Simulation summary

electron-induced dipolar dissociation of gaseous TeCl(NH2) into TeCl⁺ and NH2⁻ by CCSD(T)//ωB97X-D3(BJ) (remark: not checked against measurements) => thermochemical threshold at 0 K 10.48 eV
the gas-phase dissociative electron attachment e⁻ + SiF(OMe)3 → Si(OMe)3 + F⁻ by ωB97M-V//ωB97X-D3(BJ) (remark: not checked against measurements) => thermochemical threshold at 0 K 3.77 eV
gas-phase dissociative electron attachment e⁻ + B(allyl)Me2 → B(allyl)Me⁻ + CH3 by B2GP-PLYP-D3(BJ)//ωB97X-D3(BJ) (remark: not checked against measurements) => thermochemical threshold at 0 K 2.59 eV
the gas-phase dissociative ionization e⁻ + AuMe(PF3) → AuMe + PF3⁺ + 2 e⁻ by r²SCAN-D4//ωB97X-D3(BJ) (remark: not checked against measurements) => thermochemical threshold at 0 K 12.63 eV
electron-impact fragmentation of C2H5Br gas into a rearranged CH2BrCH2⁺ cation and the atomic anion H⁻, parent molecule: bromoethane by CCSD(T)//ωB97X-D3(BJ) (remark: not checked against measurements) => thermochemical threshold at 0 K 11.12 eV
the gas-phase dissociative electron attachment e⁻ + AlMe2(OH2) → AlMe(OH2) + CH3⁻ by r²SCAN-D4//ωB97X-D3(BJ) (remark: not checked against measurements) => thermochemical threshold at 0 K 2.35 eV
the gas-phase dissociative ionization e⁻ + TaMeCl2 → TaCl2 + CH3⁺ + 2 e⁻ by CCSD(T)//ωB97X-D3(BJ) (remark: not checked against measurements; a ground state's spin is unsure) => thermochemical threshold at 0 K 12.77 eV
gas-phase reaction e + V(NH2) → NH2⁺ + V + 2e by PBE0-D3(BJ)//ωB97X-D3(BJ) (remark: not checked against measurements; a ground state's spin is unsure) => thermochemical threshold at 0 K 14.88 eV
dipolar dissociation (DD) channel e⁻ + WSCl3 → Cl⁻ + [WSCl2]⁺ + e⁻ (gas phase) by B2GP-PLYP-D3(BJ)//ωB97X-D3(BJ) (remark: not checked against measurements) => thermochemical threshold at 0 K 8.62 eV
dipolar dissociation (DD) channel e⁻ + CFI → I⁻ + [CF]⁺ + e⁻ (gas phase) by PBE0-D3(BJ)//ωB97X-D3(BJ) (remark: not checked against measurements) => thermochemical threshold at 0 K 8.45 eV
dissociative ionization of gas-phase GaCl(OH) by electron impact to give Ga(OH)⁺ + Cl + 2e⁻ by CCSD(T)//ωB97X-D3(BJ) (remark: not checked against measurements) => thermochemical threshold at 0 K 11.73 eV
gas-phase dissociative electron attachment e⁻ + TiMe3 → TiMe2 + CH3⁻ by CCSD(T)//ωB97X-D3(BJ) (remark: not checked against measurements) => thermochemical threshold at 0 K 2.82 eV
the gas-phase dissociative ionization e⁻ + AlCl(OMe) → Al(OMe)⁺ + Cl + 2 e⁻ by B2GP-PLYP-D3(BJ)//ωB97X-D3(BJ) (remark: not checked against measurements) => thermochemical threshold at 0 K 11.59 eV
gas-phase In(O2CH)⁺ production via e⁻ + In(O2CH)2 → In(O2CH)⁺ + O2CH + 2e⁻ by r²SCAN-D4//ωB97X-D3(BJ) (remark: not checked against measurements) => thermochemical threshold at 0 K 11.06 eV
the gas-phase dissociative ionization e⁻ + ScH2(NH2) → ScH(NH2) + H⁺ + 2 e⁻ by B2GP-PLYP-D3(BJ)//ωB97X-D3(BJ) (remark: not checked against measurements) => thermochemical threshold at 0 K 16.65 eV
the gas-phase dissociative ionization e⁻ + SF2 → SF + F⁺ + 2 e⁻ by B2GP-PLYP-D3(BJ)//ωB97X-D3(BJ) (remark: not checked against measurements) => thermochemical threshold at 0 K 21.07 eV